Simulation summary

V3Mg2O8 (P6_3mc) (at the lattice parameters of Mg2Mo3O8) was studied in HISS (remark: doubtful: the cells may differ in a second way, such as a distortion that only some of them made, so their differences needn't come from the stated change), where its theoretical electronic band gap equals 3.63 eV.